1. NaLiAgSb (space group F-43m): PET-MAD-S 1.6 (machine-learned potential) formation energy -0.45 eV/atom
2. Cs₂ZnO₂ (space group Ibam): SevenNet-0 (machine-learned potential) formation energy -1.25 eV/atom
3. CrCu₄In (space group F-43m): PET-OMat-S (machine-learned potential) formation energy 0.10 eV/atom
4. Fe₂Ni₃Ag (space group P4/mmm): PBEsol formation energy 0.07 eV/atom
5. Zr4Co4ZnAg (space group C2/m): PET-OMat-S (machine-learned potential) formation energy -0.28 eV/atom
6. InGa₅Sb₆ (space group P3m1): OFR2 (remark: doubtful: it includes the strain energy of another functional's geometry) formation energy -0.16 eV/atom
7. AgCuBi (space group I4mm): PBEsol formation energy 0.20 eV/atom
8. Ca₄Sn₆AlZn (space group P1): PET-OMat-S (machine-learned potential) formation energy -0.42 eV/atom
9. Ca2LaS3 (space group P-3m1): PBEsol formation energy -2.20 eV/atom
10. TiSi2C3 (space group P3m1): LDA (remark: doubtful: it includes the strain energy of another functional's geometry) formation energy -0.15 eV/atom
11. AgCuBr₆ (space group R-3): LDA formation energy -0.46 eV/atom
12. Hg7Se5Te2 (space group R3m): r2SCAN formation energy -0.23 eV/atom
13. BaInGe (space group P3m1): PET-OMAD-S (machine-learned potential) formation energy -0.50 eV/atom
14. BaLi₄As₂ (space group R-3m): r²SCAN+rVV10 (remark: doubtful: it includes the strain energy of another functional's geometry) formation energy -1.01 eV/atom
15. AgZn₂BO₄ (space group I-42m): PBEsol formation energy -1.51 eV/atom
16. Ti2N2O (space group Cmc21): HSE06 formation energy -1.97 eV/atom